DFT results

Compound	System	Method	Remark	Shift of the onset of the O K-edge absorption (relative to the same atom without the defect) [eV]	Shift of the centroid of the O K-edge absorption (relative to the same atom without the defect) [eV]
amorphous In-Ga-Zn oxide (In:Ga:Zn = 1:1:2)	O atom (neighbours Zn at 1.95 Å (which has 5 O), Zn at 1.96 Å (4 O), Zn at 2.07 Å (4 O), In at 2.20 Å (4 O); 3.38 Å from the defect) at an O vacancy (charge 0; the missing O was bonded to 2 In and 2 Zn; nearest metals Zn at 1.7 Å, In at 1.7 Å, In at 2.3 Å, Zn at 3.0 Å and Ga at 3.5 Å)	r²SCAN with half a core hole	such values missed their lab check; a learned potential made the glass; the structure isn't a minimum in HSE06	0.03	0.05